formula	system	functional	remark	initial-state O 1s binding-energy shift (relative to its element's mean in the defect-free film) [eV]	initial-state O 1s binding-energy shift (relative to the same atom without the defect) [eV]
amorphous In-Ga mixed oxide with a molar In-to-Ga ratio of 1:2	O atom (neighbours Ga at 1.78 Å (which has 4 O), In at 2.11 Å (5 O), In at 2.15 Å (6 O); 2.78 Å from the defect) at an O vacancy holding one H (charge +1; as H on metal; the missing O was bonded to 3 Ga; nearest metals Ga at 1.6 Å, Ga at 2.8 Å, Ga at 2.9 Å, In at 3.1 Å and Ga at 3.5 Å)	DFT-r2SCAN	not checked against measurements; a learned potential made the glass; without the cell's charged background, about 0.2 eV higher per unit of positive charge; with the core hole its sign may differ	-0.55	-0.51
amorphous In-Ga oxide (In:Ga = 2:1)	O atom (bonded to 4 In; 2.32 Å from the defect) at an O vacancy (charge +2; the missing O was bonded to 4 In; nearest metals In at 2.2 Å, In at 2.4 Å, In at 2.6 Å, In at 2.7 Å and In at 3.5 Å)	DFT-r2SCAN	not checked against measurements; a learned potential made the glass; without the cell's charged background, about 0.2 eV higher per unit of positive charge; with the core hole its sign may differ	0.50	0.73
amorphous-phase InGaZnO4	O atom (bonded to 2 In and 2 Zn; to 2 In and 1 Zn without the defect; 2.60 Å from the defect) at an O vacancy holding two H (charge 0; as one H on metal and a hydroxyl; the missing O was bonded to 3 In; nearest metals In at 2.0 Å, In at 2.2 Å, In at 2.3 Å, Zn at 3.0 Å and In at 3.2 Å)	DFT-r2SCAN	not checked against measurements; a learned potential made the glass; includes a lasting rearrangement of the glass; with the core hole its sign may differ	-0.21	0.73
amorphous In-Ga-Zn oxide (In:Ga:Zn = 1:4:1)	O atom (bonded to 1 In, 1 Ga and 2 Zn; 3.46 Å from the defect) at interstitial H (charge +1; as a hydroxyl; nearest metals Ga at 2.3 Å, Zn at 2.4 Å, Zn at 2.4 Å, Ga at 2.7 Å and Ga at 3.0 Å)	DFT-r2SCAN	not checked against measurements; a learned potential made the glass; without the cell's charged background, about 0.2 eV higher per unit of positive charge; with the core hole its sign may differ	-0.02	-0.02